First-principles data

alpha-GeTe (R3m, #160) by revPBE, Reuss's bound, as under hydrostatic pressure => bulk modulus 22 GPa; vs experiment: bulk modulus = 49.9 GPa